Computed values

Within HSE06, Ca3MgCu2 in No. 123 (+0.5% (100) biaxial strain) is found to have a computed band-gap energy of 0.00 eV.
Within optB88-vdW+SOC, MnRuAl in No. 129 is found to have a computed band-gap energy of 0.00 eV.
Within HSE06, h-BN in P63/mmc (at 6 GPa) is found to have a computed band-gap energy of 5.40 eV. In the lab, BN (h-BN, P63/mmc) at ambient pressure shows a band gap of 6.1 eV.
Sc2Al3AgSe8 in No. 44 was studied in B1WC, where its computed band-gap energy equals 1.24 eV.
AlGaN2 in No. 160 ((0001) in-plane biaxial strain of +1.6%, no out-of-plane cell relaxation) was studied in HSE06, where its computed band-gap energy equals 3.71 eV.
SrPdH4 in No. 71 ([001]–[100] shear strain: +4.5%) was studied in evGW0@PBEsol, where its computed band-gap energy equals 2.93 eV.
Within r2SCAN, In2B4As3N3 in P3m1 is found to have a computed band-gap energy of 0.00 eV.
Within SG4, Cd2Zn2S3Te in R3m (-3% biaxial strain in the (0001) plane) is found to have a computed band-gap energy of 0.00 eV.
CaGa2Bi2O7 in R32 was studied in HISS, where its computed band-gap energy equals 4.91 eV.
Within DD-RSH-CAM, K2LuInO4 in No. 10 is found to have a computed band-gap energy of 5.81 eV.
Within HSE06, Mg3Hf2TiIr3Al3 in No. 44 (+0.75% (001) biaxial strain) is found to have a computed band-gap energy of 1.50 eV.
SnMo4S3Se7 in No. 156 was studied in r2SCAN, where its computed band-gap energy equals 0.00 eV.